Q: What does DFT (r2SCAN) give for ScNi$_2$Pt (space group P4/mmm)?
A: The electrons per atom (filled shells, Sc 3d) is 2.0, the band centre from the Fermi level (filled shells, Sc 3d) is -2.80 eV, the electrons per atom (filled shells, Ni 3d) is 8.8, the band centre from the Fermi level (filled shells, Ni 3d) is -1.74 eV, the electrons per atom (filled shells, Pt 5d) is 9.0 and the band centre from the Fermi level (filled shells, Pt 5d) is -3.79 eV.

Task: estimate the DFT (r2SCAN) result for Li3MnPdO6 (space group C2).
Answer: magnetisation 0.22 T and spin polarisation at Fermi level 99 %